With PBE, we obtain for rhombohedral B4H3Zr3 (R-3m, #166) an atomic volume of 8.9 Å3/atom.

Calculations on tetragonal FeMgNi2Sb2 (I-42d, #122) with r2SCAN yield an atomic volume of 17.3 Å3/atom.

Calculations on Mn3GeN (I4/mcm) with r2SCAN yield an atomic volume of 12.5 Å3/atom.

Calculations on trigonal Br6Ni2Pd (P-3m1, #164) with r2SCAN+rVV10 yield an atomic volume of 23.9 Å3/atom.